Calculated properties

formula; space group; system; method; remark; result
HgGeSe; Pmn21; holes; r²SCAN+SOC; The undoped crystal's own electrons and holes change the coefficient by 10 μV/K or more up to 10¹⁹ per cm³ at 600 K and up to 10²⁰ at 900 K, and the second set's often at heavier doping and lower temperature too. Those values, of which some even have their sign reversed, hang on the gap, and on giving electrons and holes the same relaxation time. r2SCAN usually makes a gap too narrow. HSE06 gives these bands a gap of 0.45 eV; "Seebeck coefficient at 600 K and a carrier concentration of 1e+18 cm⁻³ -3 uV/K; Seebeck coefficient at 600 K and a carrier concentration of 1e+19 cm⁻³ 377 uV/K; Seebeck coefficient at 600 K and a carrier concentration of 1e+20 cm⁻³ 238 uV/K; Seebeck coefficient at 600 K and a carrier concentration of 1e+21 cm⁻³ 90 uV/K"
delafossite CuNbN2; -; -; r2SCAN; -; ΔHf -0.58 eV per atom
IrPTe; #14; calculated at 300 K; r2SCAN; -; "κph 39 W/(m·K); isotopically pure lattice thermal conductivity 43 W/(m·K); lattice contribution to the thermal conductivity with 100 nm grains 16 W/(m·K); lattice contribution to the thermal diffusivity 20 mm²/s; isochoric heat capacity per unit volume 1.92 MJ/(m³ K); Cv-weighted anharmonic phonon linewidth as % of frequency 0.19"
SnP3; #166; -; PBEsol+SOC; -; "a-axis plasma energy 3.0 eV; plasma energy along the c axis 4.3 eV"
Na2MnGe2Se6; #140; -; r²SCAN+rVV10; -; "rms displacement of Na along c at 298 K 0.349 Å; rms displacement of Na perpendicular to c at 298 K 0.179 Å; rms displacement of Mn along c at 298 K 0.105 Å; rms displacement of Mn perpendicular to c at 298 K 0.168 Å; rms displacement of Ge along c at 298 K 0.104 Å; rms displacement of Ge perpendicular to c at 298 K 0.135 Å"
ordered Hg0.8Cd0.2Te0.2Se0.8; #119; -; r²SCAN+SOC; The undoped crystal's own electrons and holes change the coefficient by 10 μV/K or more up to 10¹⁹ per cm³ at 300 K, up to 10²⁰ at 600 K and up to 10²⁰ at 900 K, and the second set's often at heavier doping and lower temperature too. Those values, of which some even have their sign reversed, hang on the gap, and on giving electrons and holes the same relaxation time. r2SCAN can close a real gap; "Sa (undoped, 300 K) -65 uV/K; Sa (undoped, 600 K) -49 uV/K; Sa (undoped, 900 K) -40 uV/K; c-axis Seebeck coefficient αc (undoped, T = 300 K) -83 uV/K; c-axis Seebeck coefficient αc (undoped, T = 600 K) -118 uV/K; c-axis Seebeck coefficient αc (undoped, T = 900 K) -124 uV/K"
Ba2BiAlSe5; Cmc21; -; r²SCAN+rVV10; -; ΔHf -1.53 eV per atom
MgBeSi2As4; #82; -; r²SCAN+SOC; -; "Sa (undoped, 900 K) -247 uV/K; c-axis Seebeck coefficient αc (undoped, T = 900 K) -85 uV/K"
C4H4Li2O6; #20; -; r²SCAN+rVV10; -; "Li-projected mean phonon frequency 434 cm^-1; H-projected mean phonon frequency 1724 cm^-1; C-projected mean phonon frequency 939 cm^-1; O-projected mean phonon frequency 504 cm^-1"
RbBrO3; #160; hole-type charge carriers; r²SCAN+SOC; -; "Seebeck coefficient at 600 K and a carrier concentration of 1e+18 cm⁻³ 732 uV/K; Seebeck coefficient at 600 K and a carrier concentration of 1e+19 cm⁻³ 534 uV/K; Seebeck coefficient at 600 K and a carrier concentration of 1e+20 cm⁻³ 338 uV/K; Seebeck coefficient at 600 K and a carrier concentration of 1e+21 cm⁻³ 165 uV/K"
Ba2Ru3O10; #12; calculated at 600 K; r2SCAN; -; "ω at 50% κph accumulation 53 cm^-1; ω at 90% κph accumulation 362 cm^-1"
Ba8V7O22; #12; -; r²SCAN+U and PBEsol+U; -; "frequency of the strongest IR mode 668 cm^-1; integrated intensity of the strongest infrared absorption band 3546 km/mol; ΣI_IR 32897 km/mol; maximum polar-mode LO frequency ωLO 911 cm^-1"
CdSb2; #98; hole-type charge carriers; r²SCAN+SOC; The undoped crystal's own electrons and holes change the coefficient by 10 μV/K or more up to 10¹⁸ per cm³ at 300 K, up to 10¹⁹ at 600 K and up to 10²⁰ at 900 K, and the second set's often at heavier doping and lower temperature too. Those values, of which some even have their sign reversed, hang on the gap, and on giving electrons and holes the same relaxation time. r2SCAN usually makes a gap too narrow. HSE06 gives these bands a gap of 0.34 eV; "Seebeck coefficient at room temperature and a carrier concentration of 1e+18 cm⁻³ 296 uV/K; Seebeck coefficient at room temperature and a carrier concentration of 1e+19 cm⁻³ 231 uV/K; Seebeck coefficient at room temperature and a carrier concentration of 1e+20 cm⁻³ 176 uV/K; Seebeck coefficient at room temperature and a carrier concentration of 1e+21 cm⁻³ 70 uV/K"
Ba2VOF6; Cc; -; r²SCAN+U and HSE06; -; "frequency of the strongest IR mode 807 cm^-1; integrated intensity of the strongest infrared absorption band 1371 km/mol; ΣI_IR 4080 km/mol; maximum polar-mode LO frequency ωLO 995 cm^-1"
La2ZnO4; Pnma; at 300 K; r2SCAN; -; "κph 3.7 W/(m·K); isotopically pure lattice thermal conductivity 3.7 W/(m·K); lattice contribution to the thermal conductivity with 100 nm grains 2.4 W/(m·K); lattice contribution to the thermal diffusivity 1.8 mm²/s; isochoric heat capacity per unit volume 2.03 MJ/(m³ K); Cv-weighted anharmonic phonon linewidth as % of frequency 3.4"
half-Heusler HfNiSn; F-43m; at 600 K; r2SCAN; -; "percentage ratio of third-order to harmonic forces under classical thermal sampling 17; percentage of the inverse lifetime of heat-carrying phonons due to four-phonon collisions 7; coherence contribution to lattice thermal conductivity in percent 1"
TaO2; #88; -; r2SCAN; without LO-TO splitting; ω_max(Γ) 790 cm^-1
ThCu2; #191; -; r2SCAN; -; "temperature coefficient of resistivity at room temperature 0.34 % per K; ρ(77 K) 5.2 micro-ohm cm; electrical resistivity ρ at room temperature of a 8 nm wire oriented along the most favourable of the three axes 32 micro-ohm cm; current-weighted average electron MFP ⟨ℓ⟩ at room temperature 5.8 nm; τ_Drude (300 K) 8.7 fs; κe (Wiedemann–Franz, 300 K) 30 W/(m·K)"
La2MgVO6; P21/c; -; r²SCAN+U; -; "one-dimensional r.m.s. amplitude of vibration of lanthanum atoms at 298 K 0.074 Å; one-dimensional r.m.s. amplitude of vibration of magnesium atoms at 298 K 0.066 Å; one-dimensional r.m.s. amplitude of vibration of vanadium atoms at 298 K 0.060 Å; one-dimensional r.m.s. amplitude of vibration of oxygen atoms at 298 K 0.083 Å"
Rh2Al5; #194; XPS Al 2p3/2 signal; HSE06; -; binding energy with respect to EF 73.07 eV
Ba2CaCr2O6; #139; -; r²SCAN+U and HSE06; -; "high-frequency dielectric constant 4.36; lattice contribution to the permittivity ε_latt 12.6; n 2.09; birefringence Δn 0.185; sub-bandgap reflectance 0.124; electronic part of the polarisability (αel) 19.6 Å³ per formula unit"
CaZnO2; #152; n-type conduction; HSE06+SOC; -; "Seebeck coefficient at room temperature and a carrier concentration of 1e+18 cm⁻³ -374 uV/K; Seebeck coefficient at room temperature and a carrier concentration of 1e+19 cm⁻³ -187 uV/K; Seebeck coefficient at room temperature and a carrier concentration of 1e+20 cm⁻³ -55 uV/K"
ZnAs2O4; #14; -; r²SCAN and r²SCAN+rVV10; -; static dielectric constant ε0 7.9
ZrAl3-type MgPd3; -; -; r2SCAN; -; "vibrational free energy at 50 K 29 meV per atom; vibrational free energy at 100 K 25 meV per atom; vibrational free energy at 200 K 5 meV per atom; vibrational free energy at 298 K -26 meV per atom; vibrational free energy at 600 K -165 meV per atom; vibrational free energy at 1000 K -407 meV per atom"
rock-salt ScSb; #225; -; PBEsol+SOC; -; "temperature coefficient of resistivity at room temperature 0.37 % per K; ρ(77 K) 2.2 micro-ohm cm; electrical resistivity ρ at room temperature of a 8 nm wire oriented along the most favourable of the three axes 49 micro-ohm cm; current-weighted average electron MFP ⟨ℓ⟩ at room temperature 24 nm; τ_Drude (300 K) 34 fs; κe (Wiedemann–Franz, 300 K) 46 W/(m·K)"
CoInTeO6; #149; calculated at 600 K; r²SCAN+U; -; "wavenumber below which modes carry 50% of the heat in a polycrystal with 100 nm grains 100 cm^-1; wavenumber below which modes carry 90% of the heat in a polycrystal with 100 nm grains 263 cm^-1"
BiInTe3; #11; -; r²SCAN and r²SCAN+rVV10; -; static dielectric constant ε0 27.7
BaSr3Sb2O; #107; -; r²SCAN and r²SCAN+rVV10; -; static dielectric constant ε0 17.2
andalusite (Al2SiO5); -; n-type conduction; HSE06+SOC; -; "Seebeck coefficient at 900 K and a carrier concentration of 1e+18 cm⁻³ -536 uV/K; Seebeck coefficient at 900 K and a carrier concentration of 1e+19 cm⁻³ -339 uV/K; Seebeck coefficient at 900 K and a carrier concentration of 1e+20 cm⁻³ -157 uV/K"
BaNi2P2; #139; -; r2SCAN; -; "resistivity ρa at room temperature 26 micro-ohm cm; ρ (I ∥ c) at room temperature 76 micro-ohm cm"
BaScF5; #15; -; r2SCAN; has imaginary modes; "high-frequency dielectric constant 2.59; n 1.61; birefringence Δn 0.019; sub-bandgap reflectance 0.055; electronic part of the polarisability (αel) 7.88 Å³ per formula unit; maximum polar-mode LO frequency ωLO 591 cm^-1"
Y3Ag3SnS8; #166; -; r²SCAN+SOC; The undoped crystal's own electrons and holes change the coefficient by 10 μV/K or more up to 10¹⁹ per cm³ at 600 K and up to 10²⁰ at 900 K, and the second set's often at heavier doping and lower temperature too. Those values, of which some even have their sign reversed, hang on the gap, and on giving electrons and holes the same relaxation time. r2SCAN usually makes a gap too narrow. HSE06 gives these bands a gap of 1.05 eV; "σ/τ (undoped, 300 K) 0.00060 ×10¹⁸ per Ω m s; σ/τ (undoped, 600 K) 0.12 ×10¹⁸ per Ω m s; σ/τ (undoped, 900 K) 0.91 ×10¹⁸ per Ω m s"